DFT results

According to r²SCAN, MgHgZn4Te6 in P3m1, no. 156 has a lattice parameter a of 4.400 angstrom and a lattice constant c of 21.86 angstrom. According to r²SCAN, Ni3Fe in P4/nmm has a lattice parameter a of 2.464 angstrom, a lattice constant c of 14.28 angstrom, a theoretical density of 8.882 g/cm³, a nearest-neighbor distance averaged over all atoms of 2.460 angstrom and a shortest interatomic distance of 2.455 angstrom. At the r²SCAN level, the point defect Ga_{N} in PtN2 in Pa-3, no. 205 (1/16 substitution) shows a lattice parameter a of 4.934 angstrom, a mean dopant–nearest-neighbour distance of 1.790 angstrom and a lattice volume change on a per-atom basis of 6.687 %. At the r²SCAN level, the point defect W_{Zr} in ordered Hf0.5Zr0.5Ir3 in P4/mmm, no. 123 (1/4 substitution) shows a lattice parameter a of 5.565 angstrom, a lattice constant c of 3.943 angstrom, a ⟨dNN⟩ (dopant site, 12-fold coordination) of 2.731 angstrom and a lattice volume change on a per-atom basis of -0.850 %. At the HSE level, Hf substituting for Ti in tetragonal BaTiO3 in P4mm (1 in 8) shows a lattice parameter a of 3.986 angstrom, a lattice constant c of 4.089 angstrom, a ⟨dNN⟩ (dopant site, 6-fold coordination) of 2.076 angstrom and a lattice volume change on a per-atom basis of 1.015 %. At the r²SCAN level, the point defect S_{O} (site 2 of 2) in Mg2VO3 in Immm, no. 71 (1/18 substitution) shows a lattice parameter a of 3.003 angstrom, a unit cell dimension b of 4.313 angstrom, a lattice constant c of 9.194 angstrom, a ⟨dNN⟩ (dopant site, 6-fold coordination) of 2.305 angstrom and a lattice volume change on a per-atom basis of 4.465 %. According to r²SCAN, Ge substituting for Al in V3Al in Pm-3n (25% Ge) has a lattice parameter a of 4.772 angstrom, a ⟨dNN⟩ (dopant site, 12-fold coordination) of 2.661 angstrom and a lattice volume change on a per-atom basis of -0.669 %. At the r²SCAN level, the point defect Au_{Mg} in MgC2 in P4_2/mnm, no. 136 (dopant: Au, 12.5%) shows a lattice parameter a of 3.927 angstrom, a lattice constant c of 4.998 angstrom, a ⟨dNN⟩ (dopant site, 2-fold coordination) of 2.023 angstrom and a lattice volume change on a per-atom basis of 0.794 %. At the r²SCAN level, the point defect Si_{Bi} in Na2Li2CaBi2 in R-3m, no. 166 (1/8 substitution) shows a lattice parameter a of 4.922 angstrom, a lattice constant c of 25.96 angstrom, a ⟨dNN⟩ (dopant site, 3-fold coordination) of 2.723 angstrom and a lattice volume change on a per-atom basis of -2.300 %. At the r²SCAN level, a sheet of At2Br shows a lattice parameter a of 4.735 angstrom, a unit cell dimension b of 12.77 angstrom and a geometric thickness (center to center of the outermost atoms) of 4.201 angstrom. According to r²SCAN, Mo substituting for Cu in L10 AuCu in P4/mmm (1 in 16) has a lattice parameter a of 2.900 angstrom, a lattice constant c of 3.496 angstrom, a ⟨dNN⟩ (dopant site, 12-fold coordination) of 2.775 angstrom and a lattice volume change on a per-atom basis of 1.217 %. According to GGA-PBEsol, Mn substituting for Ru (next to 8 Al, 1 Ni and 5 Ru) in TaRu3Ni3Al5 in P4mm (1 in 12) has a lattice parameter a of 2.984 angstrom, a lattice constant c of 17.41 angstrom, a ⟨dNN⟩ (dopant site, 14-fold coordination) of 2.739 angstrom and a lattice volume change on a per-atom basis of -0.323 %. At the GGA-PBEsol level, La2NiGaSi2 in Imm2, no. 44 shows a lattice parameter a of 4.149 angstrom, a unit cell dimension b of 4.191 angstrom, a lattice constant c of 14.36 angstrom, a theoretical density of 6.150 g/cm³, a nearest-neighbor distance averaged over all atoms of 2.593 angstrom and a shortest interatomic distance of 2.297 angstrom. According to r²SCAN, the point defect Co_{Fe} in FeF3 in I4_1/amd, no. 141 (1/8 substitution) has a lattice parameter a of 7.303 angstrom, a lattice constant c of 10.29 angstrom, a ⟨dNN⟩ (dopant site, 6-fold coordination) of 1.914 angstrom and a lattice volume change on a per-atom basis of -0.754 %. At the GGA-PBEsol level, Fe6CoPt2Ni in P4mm, no. 99 shows a lattice parameter a of 2.712 angstrom and a lattice constant c of 16.35 angstrom. According to r²SCAN, the point defect Ge_{Al} (4-fold site) in PdAl4Si in R-3m, no. 166 (1/16 substitution) has a lattice parameter a of 4.246 angstrom, a lattice constant c of 20.12 angstrom, a ⟨dNN⟩ (dopant site, 4-fold coordination) of 2.593 angstrom and a lattice volume change on a per-atom basis of 0.136 %.